MgO6TeW (#18)
functional: PBE
formation energy from the elements: -1.9 eV/atom

AsNb3Ru3Sb2 (#156)
functional: r2SCAN
formation energy from the elements: -0.5 eV/atom

BiLaMn2O6 (#31)
functional: PBE
formation energy from the elements: -2.0 eV/atom

F6K2MnZn (#225)
functional: r2SCAN
formation energy from the elements: -2.9 eV/atom